Computed values

## wurtzite aluminum nitride, K substitutional on Al, q = -2
DFT (r2SCAN) results
remark: such values missed their lab check, which had only other elements
aluminum 2p initial-state chemical shift in binding energy, referenced to the perfect lattice and averaged over the 3 atoms in the lower-valued of 2 distinct sets lying 3.1 Å from the centre of the defect: -1.17 eV
average initial-state Al 2p core-level shift (CLS, binding-energy scale) from pristine bulk for 3 atoms in the shell 3.1 Å from the defect center, higher in value of the shell's 2 environments: -0.89 eV
Al 2p ΔBE (initial state, defective minus perfect crystal, 6-atom average at 3.2 Å from the defect center): -1.18 eV
initial-state shift in Al 2p core-electron binding energy (ΔCEBE) from its perfect-crystal value, for a single atom 4.6 Å from the defect center: -0.54 eV